Simulation summary

Formula  Symmetry  Functional  Theoretical E$_{gap}$ [eV]
Zr$_{5}$Co$_{19}$P$_{12}$  P$\bar{6}$2m  DFT-r2SCAN  0.00
LiLaTe$_{2}$  Pmmn  DFT-HSE06  1.21
C$_{12}$H$_{15}$NO$_{6}$  P2$_{1}$  DFT-HSE06  4.22
RbKPtSe$_{2}$  Imm2  DFT-HSE06  2.05
TlRuBrCl$_{6}$  P1  DFT-HSE06  1.64
CaMn4Se8  R-3m  DFT-r2SCAN  0.00
KTlGa$_{2}$Cl$_{8}$  R$\bar{3}$  DFT-HSE06  6.16
LiPa5S8  C2  DFT-HSE06  0.00
NaIn2PuI6  R3  r2SCAN+rVV10  0.95
Ag$_{2}$CrV$_{2}$S$_{6}$  C2/m  DFT-HSE06  0.78
Cu$_{2}$P$_{3}$O$_{9}$  Cmcm  DFT-HSE06  0.10
Cs$_{2}$Eu(CO$_{3}$)$_{2}$  R$\bar{3}$m  DFT-HSE06  2.94
La$_{3}$CuSiS$_{7}$  P6$_{3}$  DFT-HSE06  2.67
C$_{13}$H$_{9}$ClO$_{2}$  P$\bar{1}$  DFT-HSE06  4.40
FeRhAl$_{2}$  P4/mmm  DFT-r2SCAN  0.00
Bi$_{2}$MgMnO$_{6}$  R3  DFT-HSE06  2.87
FeCr(PO$_{4}$)$_{2}$  P2$_{1}$/m  DFT-HSE06  3.43
V$_{2}$Ir$_{2}$GeSi  Pm  DFT-HSE06  1.17
ZnAlAsSe  R3m  GW (G₀W₀@r2SCAN)  2.76
Cs$_{8}$OCl$_{3}$F$_{3}$  R$\bar{3}$m  DFT-HSE06  3.00
Ti$_{2}$Ir$_{2}$Sn  P4/mbm  DFT-r2SCAN  0.00
C$_{5}$H$_{4}$N$_{2}$O$_{2}$  Pnma  r2SCAN+rVV10  2.72
Zr$_{2}$MnFe$_{3}$  R$\bar{3}$m  DFT-r2SCAN  0.00
K$_{2}$USnO$_{6}$  Fm$\bar{3}$m  DFT-HSE06  3.79